When the reaction Ir(MeCp)(cod)* + O* → Ir(MeCp)* + cyclo[CH(O)CH2CH2CHCHCH2CH2CH]* on Ir(100) (cod: 1,5-cyclooctadiene) is calculated with rev-vdW-DF2 (remark: this method puts whole depositions too far uphill), the reaction energy E_rxn, non-interacting separate adsorbates is -2.99 eV.
When the elementary step *SiF → *F + *Si on Rh(100) is calculated with rev-vdW-DF2 (remark: not checked against measurements), the reaction energy E_rxn, non-interacting separate adsorbates is 1.43 eV.